Relaxed structures from a DFT study of As on Si's site next to Mg on Si's site in SiC (P63mc); 4H polytype, on the hexagonal site of Si and the quasi-cubic site of Si

They can include metastable forms, forms that only their symmetry keeps from distorting, and reference structures, such as a clean host or a free molecule. Many lattices were held, and may come from another functional. Learned potentials proposed many of the starting structures, and made any amorphous part.

A supercell with the defect (1 As, 80 C, 1 Mg and 78 Si atoms, charge +1, net moment 2 μB), relaxed in HSE06:
160
Lattice="-6.1558 10.6622 0 7.6948 -2.6655 -10.0772 -12.3116 -5.3311 0" pbc="T T T"
Si -0.005 -5.327 -10.065
Si -6.16 -0.009 -10.067
Si -3.078 -0.008 -10.065
Si -7.704 2.665 -10.067
Si -4.64 2.651 -10.065
Si -1.515 2.654 -10.055
Si -3.074 5.355 -10.057
C -6.156 -5.33 -8.17
C -3.065 -5.323 -8.208
C -7.707 -2.66 -8.209
C -4.604 -2.658 -8.207
C -1.534 -2.662 -8.188
C 1.541 -2.663 -8.188
C 4.616 -2.68 -8.21
C -9.236 -0.001 -8.191
C -6.16 -0.002 -8.179
C -3.072 0.002 -8.181
C -0.002 0.002 -8.19
C 3.064 0.008 -8.21
C -10.775 2.653 -8.209
C -7.698 2.664 -8.18
C -4.617 2.666 -8.181
C -1.536 2.666 -8.179
C 1.537 2.667 -8.19
C -6.151 5.337 -8.181
C -3.077 5.332 -8.18
C 0 5.33 -8.189
Si -4.588 -6.235 -7.593
Si -3.075 -3.552 -7.574
Si 0.002 -3.551 -7.556
Si -6.156 -3.52 -7.59
Si -7.7 -0.889 -7.562
Si -4.615 -0.885 -7.561
Si -1.538 -0.887 -7.557
Si 1.534 -0.886 -7.565
Si 4.587 -0.904 -7.605
Si -9.237 1.774 -7.562
Si -6.159 1.775 -7.554
Si -3.078 1.776 -7.553
Si 0.002 1.775 -7.555
Si 3.076 1.779 -7.568
Si -7.69 4.444 -7.562
Si -4.618 4.443 -7.555
Si -1.536 4.443 -7.555
Si 1.539 4.442 -7.56
Si -3.08 7.109 -7.559
Si 0 7.107 -7.568
C -7.922 -6.351 -5.76
C -6.16 -3.343 -5.751
C -10.586 4.331 -5.753
C -9.24 -3.551 -5.667
C -3.075 -3.551 -5.67
C -10.777 -0.891 -5.663
C -7.703 -0.871 -5.666
C -4.604 -0.864 -5.663
C -1.543 -0.887 -5.662
C 1.512 -0.89 -5.667
C -12.314 1.77 -5.667
C -9.224 1.763 -5.666
C -6.155 1.778 -5.66
C -3.076 1.784 -5.66
C -0.003 1.777 -5.661
C -7.665 4.443 -5.663
C -4.613 4.439 -5.662
C -1.538 4.441 -5.661
C -6.155 7.11 -5.662
C -3.093 7.088 -5.665
Mg -6.173 -5.34 -5.076
Si -4.601 -2.638 -5.066
Si -9.2 5.334 -5.066
Si -7.715 -2.654 -5.031
Si -1.533 -2.661 -5.043
Si -9.246 -0.006 -5.031
Si -6.155 0.004 -5.041
Si -3.068 0.014 -5.039
Si -0.013 0.007 -5.036
Si 3.037 0.015 -5.028
Si -10.775 2.64 -5.029
Si -7.69 2.666 -5.042
Si -4.615 2.664 -5.038
Si -1.537 2.669 -5.039
Si 1.532 2.668 -5.038
Si -6.138 5.337 -5.04
Si -3.076 5.317 -5.035
Si 0 5.324 -5.038
Si -4.619 7.998 -5.038
Si -1.546 7.954 -5.026
C -4.617 -2.638 -3.162
C -6.155 0 -3.152
C -3.078 0.002 -3.15
C -7.694 2.665 -3.153
C -4.617 2.665 -3.15
C -1.539 2.666 -3.151
C -9.207 5.315 -3.161
C -6.153 5.33 -3.153
C -7.695 7.995 -3.152
C -4.615 7.997 -3.152
C -9.234 -5.332 -3.145
C -10.773 -2.666 -3.149
C -7.696 -2.669 -3.143
C -12.312 -0.001 -3.148
C -9.235 -0.002 -3.148
C -0.001 0 -3.149
C -13.851 2.664 -3.143
C -10.776 2.664 -3.143
C -3.077 5.328 -3.149
C -12.347 5.308 -3.002
Si -10.775 -4.442 -2.516
Si -7.707 -4.44 -2.484
Si -12.312 -1.778 -2.52
Si -9.236 -1.776 -2.516
Si -6.176 -1.762 -2.512
Si -3.058 -1.763 -2.516
Si -13.85 0.884 -2.515
Si -10.772 0.884 -2.515
Si -7.695 0.888 -2.521
Si -4.617 0.891 -2.521
Si -1.536 0.893 -2.52
Si -12.315 3.539 -2.482
Si -9.23 3.528 -2.513
Si -15.39 3.553 -2.515
Si -6.154 3.554 -2.523
Si -3.076 3.552 -2.521
As -10.787 6.208 -2.503
Si -7.67 6.228 -2.512
Si -4.613 6.221 -2.521
Si -6.151 8.886 -2.522
C -10.774 -4.443 -0.624
C -12.311 -1.777 -0.624
C -9.229 -1.773 -0.626
C -6.155 -1.778 -0.621
C -13.851 0.886 -0.624
C -10.767 0.889 -0.625
C -7.692 0.89 -0.625
C -4.617 0.888 -0.629
C -1.538 0.889 -0.626
C -12.311 3.533 -0.592
C -15.387 3.555 -0.619
C -9.236 3.555 -0.621
C -6.159 3.557 -0.631
C -3.077 3.553 -0.626
C -13.866 6.23 -0.593
C -10.758 6.226 -0.563
C -7.692 6.22 -0.623
C -4.618 6.222 -0.63
C -9.23 8.882 -0.629
C -6.155 8.881 -0.631
Si -10.768 -2.663 -0.013
Si -12.307 0.001 -0.011
Si -9.231 0.001 -0.002
Si -6.156 0.003 -0.001
Si -3.077 -0.001 -0.015
Si -0.001 -0.006 -0.014
Si -7.693 2.664 -0.002
Si -4.623 2.668 -0.017
Si -1.54 2.666 -0.006
Si -6.151 5.33 -0.003
Si -3.083 5.331 -0.013
Si -7.691 7.996 0
Si -4.617 7.995 -0.004
